DFT results

Compound & Case & Method & Result \\
\hline
[Fe(C$_{2}$H$_{4}$NO$_{2}$)(H$_{2}$O)$_{4}$]+ (solvent: water) & octahedral, quintet, ligand bound by 1 amine N and 1 carboxyl O; ligand, in any protonation state: glycinate & B3LYP-D4/C-PCM with no outer waters & Fe–O(carboxyl) bond length 2.059 Å; bond length d(Fe–N) to the amine donor 2.198 Å; length of the shortest Fe–OH₂ bond 2.172 Å; longest Fe–O(H2O) bond 2.197 Å \\
[Fe(C$_{2}$H$_{3}$O$_{2}$)(H$_{2}$O)$_{5}$]²⁺(aq) & octahedral, sextet, ligand bound by 1 carboxyl O; ligand, in any protonation state: acetate & B3LYP-D4/C-PCM with no outer waters & Fe–O(carboxyl) bond length 1.904 Å; length of the shortest Fe–OH₂ bond 2.038 Å; longest Fe–O(H2O) bond 2.099 Å \\
[Fe(C$_{2}$F$_{3}$O$_{2}$)(H$_{2}$O)$_{5}$]²⁺(aq) & octahedral, sextet, ligand bound by 1 carboxyl O; ligand, in any protonation state: trifluoroacetate & B3LYP-D4/C-PCM with no outer waters & Fe–O(carboxyl) bond length 1.953 Å; length of the shortest Fe–OH₂ bond 2.037 Å; longest Fe–O(H2O) bond 2.067 Å \\